First-principles data

| Crystal | System | Theory | Remark | Result |
|---|---|---|---|---|
| C2H2* + O* → CHC* + OH* on Rh(100) | - | harmonic transition-state theory on optB88-vdW//rev-vdW-DF2 | the same calculation in rev-vdW-DF2 missed its lab check on barriers | log10 of the forward rate constant in s⁻¹ (200 °C, per site at unit coverages) 0.0; log10 of the forward rate constant in s⁻¹ (300 °C, per site at unit coverages) 2.2; log10 of the forward rate constant in s⁻¹ (400 °C, per site at unit coverages) 3.8; log10 of the backward rate constant in s⁻¹ (300 °C, per site at unit coverages) 3.0 |
| the reaction Ti(N(CH3)2)2Cl2* → Ti(N(CH3)2)2Cl* + Cl* on Al-terminated γ-TiAl(110) precovered with 17.5 Al per nm² | 1.37 nm² cell | harmonic transition-state theory on rev-vdW-DF2 | this method missed its lab check on clean surfaces' barriers; may be too fast, as any rise to the separated fragments isn't counted | log10 of the forward rate constant in s⁻¹ (200 °C) 10.5; log10 of the forward rate constant in s⁻¹ (300 °C) 11.0; log10 of the forward rate constant in s⁻¹ (400 °C) 11.4; log10 of the reaction probability per collision from the gas (300 °C) 0.0 |
| MoO2Br2* → MoOBr2* + O* on Mo(321) precovered with 7.2 CH3/nm² | supercell area of 1.11 nm² | harmonic transition-state theory on optB88-vdW//rev-vdW-DF2 | the same calculation in rev-vdW-DF2 missed its lab check on clean surfaces' barriers; the layer rearranges into a higher form than its reference, and a lower one may exist; the barrier may be too high, as the path starts above the reactants' lowest state; the search may have missed a lower arrangement of the layer; may be too fast, as any rise to the separated fragments isn't counted | log10 of the forward rate constant in s⁻¹ (200 °C) 2.3; log10 of the forward rate constant in s⁻¹ (300 °C) 4.1; log10 of the forward rate constant in s⁻¹ (400 °C) 5.4 |
| reaction HfCpCl3* + SiI3* → HfCpCl2* + SiClI3* on Si-terminated HfSi(210) (axes b < c < a) | - | harmonic transition-state theory on optB88-vdW//rev-vdW-DF2 | the same calculation in rev-vdW-DF2 missed its lab check on barriers; an adsorbate has partly split; the barrier may be too low, as DFT didn't follow the whole path | log10 of the forward rate constant in s⁻¹ (200 °C, per site at unit coverages) -5.6; log10 of the forward rate constant in s⁻¹ (300 °C, per site at unit coverages) -2.2; log10 of the forward rate constant in s⁻¹ (400 °C, per site at unit coverages) 0.1 |
| reaction Ru(C6H6)(chd)* + O* → Ru(chd)* + cyclo[CH(O)CHCHCHCHCH]* on Ru(10-15) | chd: 1,3-cyclohexadiene | harmonic transition-state theory on RPBE//rev-vdW-DF2 | an adsorbate's ring lies on the surface, and has nearly left its metal; an earlier saddle may be higher | log10 of the forward rate constant in s⁻¹ (200 °C, per site at unit coverages) -9.9; log10 of the forward rate constant in s⁻¹ (300 °C, per site at unit coverages) -5.8; log10 of the forward rate constant in s⁻¹ (400 °C, per site at unit coverages) -3.0 |
| AlH(CH3)2* → Al(CH3)2* + H* on Al/Ni-terminated NiAl(110) with 3.2 preadsorbed CH2CHCH2 per nm² | supercell area of 0.94 nm² | harmonic transition-state theory on rev-vdW-DF2 | this method missed its lab check on clean surfaces' barriers | log10 of the forward rate constant in s⁻¹ (200 °C) 10.7; log10 of the forward rate constant in s⁻¹ (300 °C) 11.2; log10 of the forward rate constant in s⁻¹ (400 °C) 11.5; log10 of the reaction probability per collision from the gas (300 °C, if the layer doesn't block it) 0.0 |
| the reaction Hf(N(CH3)2)3(NH2)* → Hf(HN(CH3)2)(N(CH3)2)2(NH)* on Hf/N-terminated HfN(100) | - | harmonic transition-state theory on rev-vdW-DF2 | this method missed its lab check on barriers | log10 of the forward rate constant in s⁻¹ (200 °C) -1.3; log10 of the forward rate constant in s⁻¹ (300 °C) 1.3; log10 of the forward rate constant in s⁻¹ (400 °C) 3.1; log10 of the backward rate constant in s⁻¹ (300 °C) 5.3 |
| SiH2I2* → SiHI2* + H* over Si-terminated tetragonal WSi2(112) in the presence of 4.8 CH3 per nm² | supercell area of 1.24 nm² | harmonic transition-state theory on r²SCAN+rVV10//rev-vdW-DF2 | the same calculation in rev-vdW-DF2 missed its lab check on clean surfaces' barriers; the surface itself rearranges; the layer rearranges into a higher form than its reference, and a lower one may exist | log10 of the forward rate constant in s⁻¹ (200 °C) 0.7; log10 of the forward rate constant in s⁻¹ (300 °C) 2.8; log10 of the forward rate constant in s⁻¹ (400 °C) 4.3; log10 of the backward rate constant in s⁻¹ (300 °C, per site at unit coverages) 0.3; log10 of the reaction probability per collision from the gas (300 °C, if the layer doesn't block it) -11.3 |
| Ta(CH3O)4(NH)* isomerization to Ta(CH3OH)(CH3O)3N* on ε-TaN(10-11) (N termination) | - | harmonic transition-state theory on RPBE//rev-vdW-DF2 | - | log10 of the forward rate constant in s⁻¹ (200 °C) 2.7; log10 of the forward rate constant in s⁻¹ (300 °C) 4.7; log10 of the forward rate constant in s⁻¹ (400 °C) 6.1; log10 of the backward rate constant in s⁻¹ (300 °C) 5.3 |
| reaction Ir(Me-amd)(CO)2* → Ir(Me-amd)(CO)* + CO* on Ir(111) precovered with 15.5 Zn per nm² | 1.61 nm² cell, Me-amd: N,N'-dimethylacetamidinate | harmonic transition-state theory on r²SCAN+rVV10//rev-vdW-DF2 | the same calculation in rev-vdW-DF2 missed its lab check on clean surfaces' barriers; may be too fast, as any rise to the separated fragments isn't counted | log10 of the forward rate constant in s⁻¹ (200 °C) 1.6; log10 of the forward rate constant in s⁻¹ (300 °C) 3.7; log10 of the forward rate constant in s⁻¹ (400 °C) 5.1; log10 of the reaction probability per collision from the gas (300 °C) -1.0 |
| Ti(CH3)Cl3* → TiCl3* + CH3* on silicon-terminated C54-TiSi2(111) with 17.6 preadsorbed H/nm² | supercell area of 1.36 nm² | harmonic transition-state theory on optB88-vdW//rev-vdW-DF2 | the same calculation in rev-vdW-DF2 missed its lab check on clean surfaces' barriers; the surface itself rearranges; the layer rearranges into a higher form than its reference, and a lower one may exist; it may split as it lands; the layer has a lower arrangement that the search missed; the barrier may be far too high, as the path may not begin at the reactant's lowest pose; the search may have missed a lower arrangement of the layer; may include a further rebuilding of the surface; only an estimate, as no saddle converged; may be too fast, as any rise to the separated fragments isn't counted | log10 of the forward rate constant in s⁻¹ (200 °C) 4.8; log10 of the forward rate constant in s⁻¹ (300 °C) 6.3; log10 of the forward rate constant in s⁻¹ (400 °C) 7.3 |
| surface reaction CH3CHCH2N(CH3)CH3_ads → CH3N(CH3)CH2CHCH2_ads + H_ads on NiSi(010) terminated by both Ni and Si atoms (axis convention b < a < c) | - | harmonic transition-state theory on rev-vdW-DF2 | this method missed its lab check on barriers | log10 of the forward rate constant in s⁻¹ (200 °C) -1.7; log10 of the forward rate constant in s⁻¹ (300 °C) 0.9; log10 of the forward rate constant in s⁻¹ (400 °C) 2.7; log10 of the backward rate constant in s⁻¹ (300 °C, per site at unit coverages) -2.5 |
| reaction Al(CH3CH(CH2)CH3)3Cl* → Al(CH3CH(CH2)CH3)2Cl* + CH3CH(CH2)CH3* on Al/Cu-terminated η2-CuAl(001) (axes b < c < a) | - | harmonic transition-state theory on r²SCAN+rVV10//rev-vdW-DF2 | the same calculation in rev-vdW-DF2 missed its lab check on barriers | log10 of the forward rate constant in s⁻¹ (200 °C) 4.2; log10 of the forward rate constant in s⁻¹ (300 °C) 5.8; log10 of the forward rate constant in s⁻¹ (400 °C) 6.9; log10 of the backward rate constant in s⁻¹ (300 °C, per site at unit coverages) -1.5 |
| splitting of H2* into 2 H* on Al-terminated RuAl(100) with I precoverage of 5.6 per nm² | supercell area of 1.07 nm² | harmonic transition-state theory on r²SCAN+rVV10//rev-vdW-DF2 | the same calculation in rev-vdW-DF2 missed its lab check on clean surfaces' barriers; a stray imaginary mode, so a lower structure may lie near | log10 of the forward rate constant in s⁻¹ (200 °C) 0.7; log10 of the forward rate constant in s⁻¹ (300 °C) 2.2; log10 of the forward rate constant in s⁻¹ (400 °C) 3.2 |
| Co(CO)3(NO)* dissociation to Co(CO)3* and NO* on Co–Si-terminated CoSi(100) with an adlayer of 20.5 Co atoms nm⁻² | supercell area of 1.17 nm² | harmonic transition-state theory on RPBE//rev-vdW-DF2 | an adsorbed state may be short-lived; it may split as it lands; may be too fast, as any rise to the separated fragments isn't counted | log10 of the forward rate constant in s⁻¹ (200 °C) 12.6; log10 of the forward rate constant in s⁻¹ (300 °C) 12.8; log10 of the forward rate constant in s⁻¹ (400 °C) 12.9 |
| elementary step cyclo[C(CCH2)CHCHCHCH]* → cyclo[C(CCH2)CCHCHCH]* + H* on the Co/Si-terminated CoSi2(110) surface | - | harmonic transition-state theory on r²SCAN+rVV10//rev-vdW-DF2 | the same calculation in rev-vdW-DF2 missed its lab check on barriers | log10 of the forward rate constant in s⁻¹ (200 °C) 7.6; log10 of the forward rate constant in s⁻¹ (300 °C) 8.8; log10 of the forward rate constant in s⁻¹ (400 °C) 9.6; log10 of the backward rate constant in s⁻¹ (300 °C, per site at unit coverages) 6.2; log10 of the reaction probability per collision from the gas (300 °C) 0.0 |
| the reaction cyclo[CCH2CHCHCHCHCH2CH]* → cyclo[CCCH2CHCHCHCHCH2]* + H* on Al/Cu-terminated θ-CuAl2(101) | - | harmonic transition-state theory on optB88-vdW//rev-vdW-DF2 | the same calculation in rev-vdW-DF2 missed its lab check on barriers; the surface itself rearranges | log10 of the forward rate constant in s⁻¹ (200 °C) 1.3; log10 of the forward rate constant in s⁻¹ (300 °C) 3.7; log10 of the forward rate constant in s⁻¹ (400 °C) 5.4 |
| the reaction Mo(N(CH3)2)4* + H* → Mo(N(CH3)2)3* + HN(CH3)2* on Mo/Si-terminated tetragonal MoSi2(110) | - | harmonic transition-state theory on optB88-vdW//rev-vdW-DF2 | the same calculation in rev-vdW-DF2 missed its lab check on barriers; the saddle is only one stage's, and another may be higher; DFT didn't follow the whole path | log10 of the forward rate constant in s⁻¹ (200 °C, per site at unit coverages) -1.6; log10 of the forward rate constant in s⁻¹ (300 °C, per site at unit coverages) 1.0; log10 of the forward rate constant in s⁻¹ (400 °C, per site at unit coverages) 2.8; log10 of the backward rate constant in s⁻¹ (300 °C, per site at unit coverages) -7.3 |
| Co(CH2CHCH2)(CO)3* + O* → Co(CH2CHCH)(CO)3* + OH* on Co(0001) | - | harmonic transition-state theory on r²SCAN+rVV10//rev-vdW-DF2 | the same calculation in rev-vdW-DF2 missed its lab check on barriers; a ligand is bound by another atom than usual; its magnetic state may differ from rev-vdW-DF2's | log10 of the forward rate constant in s⁻¹ (200 °C, per site at unit coverages) 4.8; log10 of the forward rate constant in s⁻¹ (300 °C, per site at unit coverages) 6.3; log10 of the forward rate constant in s⁻¹ (400 °C, per site at unit coverages) 7.3 |
| Mo(PF3)4(a) → Mo(PF3)3(a) + PF3(a) at the Si-terminated Mo5Si3(110) surface | - | harmonic transition-state theory on RPBE//rev-vdW-DF2 | no saddle was found on the path | log10 of the forward rate constant in s⁻¹ (200 °C) -0.3; log10 of the forward rate constant in s⁻¹ (300 °C) 1.9; log10 of the forward rate constant in s⁻¹ (400 °C) 3.5; log10 of the backward rate constant in s⁻¹ (300 °C, per site at unit coverages) -4.1 |
| formation of AlCl2* and Cl* from AlCl3* on the Al/Sc-terminated Al3Sc(111) slab with Br preadsorbed at an areal density of 7.7 nm⁻² | supercell area of 1.16 nm² | harmonic transition-state theory on r²SCAN+rVV10//rev-vdW-DF2 | the same calculation in rev-vdW-DF2 missed its lab check on clean surfaces' barriers; the saddle has no imaginary mode on a rigid slab; may be too fast, as any rise to the separated fragments isn't counted | log10 of the forward rate constant in s⁻¹ (200 °C) -0.5; log10 of the forward rate constant in s⁻¹ (300 °C) 1.7; log10 of the forward rate constant in s⁻¹ (400 °C) 3.1; log10 of the reaction probability per collision from the gas (300 °C, if the layer doesn't block it) -8.9 |
| the reaction Zr(CH3)* + H* → Zr* + CH4* on Al-terminated D023-ZrAl3(110) | - | harmonic transition-state theory on rev-vdW-DF2 | this method missed its lab check on barriers; the saddle is only one stage's, and another may be higher; a lower minimum lies just before the saddle; DFT didn't follow the whole path | log10 of the forward rate constant in s⁻¹ (200 °C, per site at unit coverages) 6.4; log10 of the forward rate constant in s⁻¹ (300 °C, per site at unit coverages) 7.4; log10 of the forward rate constant in s⁻¹ (400 °C, per site at unit coverages) 8.1 |
| the reaction N(CH3)2* → CH3NCH2* + H* on Al-terminated Al3Ta(110) precovered with 17.2 Al per nm² | 1.4 nm² cell | harmonic transition-state theory on optB88-vdW//rev-vdW-DF2 | the same calculation in rev-vdW-DF2 missed its lab check on clean surfaces' barriers; the barrier may be too high, as the path starts above the reactants' lowest state; the saddle has no imaginary mode on a rigid slab | log10 of the forward rate constant in s⁻¹ (200 °C) -3.0; log10 of the forward rate constant in s⁻¹ (300 °C) 0.0; log10 of the forward rate constant in s⁻¹ (400 °C) 2.0 |
| reaction IrF6* → IrF5* + F* on Si-terminated IrSi(011) (axes b < a < c) precovered with 3.8 N(CH3)2 per nm² | supercell area of 1.57 nm² | harmonic transition-state theory on optB88-vdW//rev-vdW-DF2 | the same calculation in rev-vdW-DF2 missed its lab check on clean surfaces' barriers; the layer rearranges into a higher form than its reference, and a lower one may exist; may be too fast, as any rise to the separated fragments isn't counted | log10 of the forward rate constant in s⁻¹ (200 °C) 7.9; log10 of the forward rate constant in s⁻¹ (300 °C) 8.7; log10 of the forward rate constant in s⁻¹ (400 °C) 9.2 |
| the reaction AlI3* → AlI2* + I* on Al/Co-terminated CoAl(110) precovered with 3.3 PF3 per nm² | 0.91 nm² cell | harmonic transition-state theory on rev-vdW-DF2 | this method missed its lab check on clean surfaces' barriers; an adsorbed state may be short-lived; the layer rearranges into a higher form than its reference, and a lower one may exist; may be too fast, as any rise to the separated fragments isn't counted | log10 of the forward rate constant in s⁻¹ (200 °C) 9.3; log10 of the forward rate constant in s⁻¹ (300 °C) 9.8; log10 of the forward rate constant in s⁻¹ (400 °C) 10.2 |
| the reaction SiH3CH3* → SiH2CH3* + H* on Si-terminated MnP-type RhSi(011) (axes b < a < c) precovered with 4.4 CH2CHCH2 per nm² | 1.58 nm² cell | harmonic transition-state theory on optB88-vdW//rev-vdW-DF2 | the same calculation in rev-vdW-DF2 missed its lab check on clean surfaces' barriers; the barrier may be too high, as the path starts above the reactants' lowest state; the saddle is mainly another motion than the bond's breaking | log10 of the forward rate constant in s⁻¹ (200 °C) 0.7; log10 of the forward rate constant in s⁻¹ (300 °C) 2.4; log10 of the forward rate constant in s⁻¹ (400 °C) 3.6; log10 of the backward rate constant in s⁻¹ (300 °C, per site at unit coverages) 2.7; log10 of the reaction probability per collision from the gas (300 °C, if the layer doesn't block it) -9.1 |
| decomposition step of surface-bound cyclic CH2CH2CH2CH2CH2 to cyclic CH2CH2CH2CH2CH plus adsorbed H on Pt(111) | - | harmonic transition-state theory on optB88-vdW//rev-vdW-DF2 | the same calculation in rev-vdW-DF2 missed its lab check on barriers | log10 of the forward rate constant in s⁻¹ (200 °C) 5.7; log10 of the forward rate constant in s⁻¹ (300 °C) 7.0; log10 of the forward rate constant in s⁻¹ (400 °C) 7.9; log10 of the backward rate constant in s⁻¹ (300 °C, per site at unit coverages) 6.1; log10 of the reaction probability per collision from the gas (300 °C) -2.7 |